Simulation summary

RuSiO4 (Pmma) by r²SCAN => largest site-resolved magnetic moment 0.67 Bohr magnetons, magnetization 0.00 T, lowest energy among non-FM spin configurations, referenced to FM -97 meV per magnetic atom
K2Ba3Nb2Re2O13 (C2/m, no. 12) by r²SCAN => largest site-resolved magnetic moment 1.13 Bohr magnetons, magnetization 0.00 T, lowest energy among non-FM spin configurations, referenced to FM -41 meV per magnetic atom
In2RuO5 (Pnma) by r²SCAN => largest site-resolved magnetic moment 0.77 Bohr magnetons, magnetization 0.00 T, lowest energy among non-FM spin configurations, referenced to FM -65 meV per magnetic atom
TiIn2C (P4/mmm) by r²SCAN => largest site-resolved magnetic moment 0.40 Bohr magnetons, magnetization 0.00 T, abs(P(EF)) 0.00 %, lowest energy among non-FM spin configurations, referenced to FM -5 meV per magnetic atom